DFT results

According to vdW-DF-C09, CdAg2GeSeTe3 (Cm, monoclinic) (uniaxially strained by -1% along [100]) has a strain energy of 0.250 meV/atom and a uniaxial stress σ (positive in tension) of -0.281 GPa.